DFT results

Task: estimate the r²SCAN result for Bi2Th3N2 (I4/mmm).
Answer: E_form -1.4 eV per atom

Task: estimate the r²SCAN result for Ni5Fe (C2/m).
Answer: E_form 0.0 eV per atom

Task: estimate the r2SCAN+rVV10 result for SrSHI (P63mc).
Answer: E_form -1.4 eV per atom

Task: estimate the r²SCAN result for calcium tungstate (P2/c).
Answer: E_form -2.8 eV per atom
Experiment gives CaWO4 (I41/a) a formation enthalpy of -1645.2 kJ/mol, or -2.8418 eV/atom (single crystal, 298 K).

Q: What does PBE0 give for AlCoF5 (Immm)?
A: The E_form is -3.2 eV per atom.

Task: estimate the r²SCAN result for Mo2Ni3Ge (R-3m).
Answer: E_form -0.2 eV per atom

Q: What does r2SCAN+rVV10 give for ZnIn2SnO6 (R3)?
A: The E_form is -1.8 eV per atom.

Task: estimate the r2SCAN+rVV10 result for AlCdAsS (R3m).
Answer: E_form -0.7 eV per atom

Task: estimate the r2SCAN+U result for Na3FeB2O6 (P21/c).
Answer: E_form -2.2 eV per atom

Q: What does r²SCAN give for Mg3MnTe4 (Pmn21)?
A: The E_form is -0.9 eV per atom.

Q: What does r²SCAN give for InVRu2 (P4/mmm)?
A: The E_form is -0.3 eV per atom.

Q: What does r2SCAN+rVV10 give for P2-NaCoO2 (P63/mmc)?
A: The E_form is -1.6 eV per atom.